Computed values

| Formula | System | Theory | Remark | Result |
|---|---|---|---|---|
| amorphous In-Ga-Zn oxide (In:Ga:Zn = 1:1:2) | O atom (bonded to 1 Ga and 2 Zn at 1.87 to 1.90 Å), defect-free, quenched sample 6 | HSE06 on r2SCAN geometries | such values missed their lab check; a learned potential made the glass | ¹⁷O NMR quadrupolar coupling parameter C_Q 4.81 MHz |
| amorphous In-Ga-Zn-O (In:Ga:Zn = 5:1:3) | O atom (bonded to 2 In and 2 Zn; 2.71 Å from the defect) at an O vacancy holding two H (charge 0; as two H on metals; the missing O was bonded to 3 In and 1 Ga; nearest metals Ga at 1.9 Å, In at 2.3 Å, In at 2.3 Å, In at 2.4 Å and In at 3.5 Å) | HSE06 on r2SCAN geometries | such values missed their lab check; a learned potential made the glass | ¹⁷O NMR quadrupolar coupling parameter C_Q 2.88 MHz |
| amorphous InGaZnO4 cooled from the melt at 3 K/ps | O atom (bonded to 1 In, 2 Ga and 1 Zn at 1.86 to 2.56 Å), sample 3, generated by quenching, no defect introduced | r2SCAN | such values missed their lab check; a learned potential made the glass | ¹⁷O NMR quadrupolar coupling parameter C_Q -3.21 MHz; η (EFG) 0.86 |
| amorphous In-Ga mixed oxide with a molar In-to-Ga ratio of 2:1 | O atom (bonded to 2 In and 1 Ga at 1.84 to 2.16 Å), sample 1, generated by quenching, no defect introduced | r2SCAN with semicore states | such values missed their lab check; a learned potential made the glass | ¹⁷O NMR quadrupolar coupling parameter C_Q 5.38 MHz |
| amorphous In-Ga-Zn oxide (In:Ga:Zn = 3:1:1) | O atom (bonded to 3 In and 1 Zn; 2.80 Å from the defect) at interstitial H (charge -1; as H on metal; nearest metals In at 1.8 Å, In at 2.2 Å, Ga at 2.9 Å, In at 3.0 Å and Zn at 3.7 Å) | r2SCAN | such values missed their lab check; a learned potential made the glass; usually not the lowest form at this charge; includes a lasting rearrangement of the glass; the sign means little, as η is near 1 | ¹⁷O NMR quadrupolar coupling parameter C_Q -2.08 MHz; η (EFG) 0.95 |
| amorphous In-Ga-Zn-O (In:Ga:Zn = 10:1:1) | O atom (bonded to 2 In and 1 Ga; 2.84 Å from the defect) at interstitial H (charge -1; as H on metal; nearest metals In at 1.8 Å, In at 2.1 Å, Ga at 2.9 Å, In at 3.6 Å and In at 3.7 Å) | LAK on r2SCAN geometries | such values missed their lab check; a learned potential made the glass; usually not the lowest form at this charge | ¹⁷O NMR quadrupolar coupling parameter C_Q 4.84 MHz |
| amorphous In2O3 | O atom (bonded to 4 In at 2.13 to 2.28 Å), defect-free, quenched sample 2 | HSE06 on r2SCAN geometries | such values missed their lab check; a learned potential made the glass | ¹⁷O NMR quadrupolar coupling parameter C_Q -1.49 MHz |
| amorphous Ga-Zn mixed oxide with a molar Ga-to-Zn ratio of 2:1 | O atom (bonded to 2 Ga and 1 Zn; 2.51 Å from the defect) at an O vacancy (charge 0; the missing O was bonded to 3 Ga; nearest metals Ga at 1.6 Å, Ga at 1.7 Å, Ga at 2.4 Å, Ga at 2.8 Å and Zn at 3.1 Å) | r2SCAN | such values missed their lab check; a learned potential made the glass; includes a lasting rearrangement of the glass | ¹⁷O NMR quadrupolar coupling parameter C_Q 5.62 MHz; η (EFG) 0.35 |
| amorphous In-Ga-Zn-O (In:Ga:Zn = 2:2:1) | O atom (bonded to 1 In and 2 Ga at 1.87 to 2.33 Å), sample 3, generated by quenching, no defect introduced | LAK on r2SCAN geometries | such values missed their lab check; a learned potential made the glass | ¹⁷O NMR quadrupolar coupling parameter C_Q 3.56 MHz |
| amorphous In-Ga mixed oxide with a molar In-to-Ga ratio of 1:1 | O atom (bonded to 1 In and 2 Ga; 3.88 Å from the defect) at interstitial H (charge +1; as a hydroxyl; nearest metals Ga at 2.4 Å, In at 2.7 Å, Ga at 2.8 Å, In at 2.9 Å and In at 3.1 Å) | r2SCAN | such values missed their lab check; a learned potential made the glass; includes a lasting rearrangement of the glass | ¹⁷O NMR quadrupolar coupling parameter C_Q 6.18 MHz; η (EFG) 0.61 |
| amorphous In-Ga-Zn oxide (In:Ga:Zn = 2:1:1) | O atom (bonded to 1 In, 1 Ga and 2 Zn at 1.84 to 2.64 Å), defect-free, quenched sample 4 | HSE06 on r2SCAN geometries | such values missed their lab check; a learned potential made the glass | ¹⁷O NMR quadrupolar coupling parameter C_Q -4.38 MHz |
| amorphous In-Ga-Zn-O (In:Ga:Zn = 4:2:3) | O atom (bonded to 1 In, 1 Ga and 1 Zn; 2.51 Å from the defect) at an O vacancy (charge +2; the missing O was bonded to 2 In, 1 Ga and 1 Zn; nearest metals Zn at 1.8 Å, Ga at 2.5 Å, In at 2.6 Å, In at 2.7 Å and Zn at 3.5 Å) | r2SCAN | such values missed their lab check; a learned potential made the glass; the structure isn't a minimum in HSE06 | ¹⁷O NMR quadrupolar coupling parameter C_Q 4.36 MHz; η (EFG) 0.68 |
| amorphous In-Ga-Zn-O (In:Ga:Zn = 3:1:2) | O atom (bonded to 3 In and 1 Zn; 3.21 Å from the defect) at interstitial H (charge +1; as a hydroxyl; nearest metals Zn at 2.3 Å, Ga at 2.4 Å, Zn at 2.7 Å, In at 2.8 Å and Ga at 2.9 Å) | r2SCAN | such values missed their lab check; a learned potential made the glass | ¹⁷O NMR quadrupolar coupling parameter C_Q 2.08 MHz; η (EFG) 0.63 |
| amorphous Ga-Zn mixed oxide with a molar Ga-to-Zn ratio of 5:1 | O atom (bonded to 2 Ga and 1 Zn; 3.88 Å from the defect) at an O vacancy holding one H (charge -1; as H on metal; the missing O was bonded to 2 Ga and 2 Zn; nearest metals Ga at 1.4 Å, Ga at 1.7 Å, Ga at 2.1 Å, Ga at 3.0 Å and Ga at 3.6 Å) | HSE06 on r2SCAN geometries | such values missed their lab check; a learned potential made the glass; metals trap two of the electrons, and in HSE06 such forms are almost never as stable as charge +1; the sign means little, as η is near 1 | ¹⁷O NMR quadrupolar coupling parameter C_Q -4.24 MHz |
| amorphous In-Ga-Zn-O (In:Ga:Zn = 2:1:2) | O atom (bonded to 1 In and 3 Zn; 3.32 Å from the defect) at an O vacancy (charge 0; the missing O was bonded to 1 In and 2 Ga; nearest metals Ga at 1.6 Å, Ga at 1.6 Å, In at 2.7 Å, Ga at 3.2 Å and Zn at 3.3 Å) | HSE06 on r2SCAN geometries | such values missed their lab check; a learned potential made the glass | ¹⁷O NMR quadrupolar coupling parameter C_Q -3.85 MHz |
| amorphous In-Ga-Zn-O (In:Ga:Zn = 4:1:1) | O atom (bonded to 2 In and 1 Ga; 2.92 Å from the defect) at an O vacancy holding one H (charge -1; as H on metal; the missing O was bonded to 3 In and 1 Ga; nearest metals In at 1.6 Å, In at 1.7 Å, In at 2.5 Å, In at 3.3 Å and In at 3.4 Å) | r2SCAN | such values missed their lab check; a learned potential made the glass; it may ionize in a larger cell; metals trap two of the electrons, and in HSE06 such forms are almost never as stable as charge +1 | ¹⁷O NMR quadrupolar coupling parameter C_Q 4.50 MHz; η (EFG) 0.58 |
| amorphous In-Ga-Zn-O (In:Ga:Zn = 1:2:1) | O atom (bonded to 1 In and 2 Ga; 3.50 Å from the defect) at an O vacancy holding one H (charge +1; as H on metal; the missing O was bonded to 1 Ga and 3 Zn; nearest metals Zn at 1.7 Å, Zn at 1.9 Å, Zn at 2.1 Å, Ga at 2.7 Å and In at 3.5 Å) | r2SCAN | such values missed their lab check; a learned potential made the glass | ¹⁷O NMR quadrupolar coupling parameter C_Q 6.08 MHz; η (EFG) 0.30 |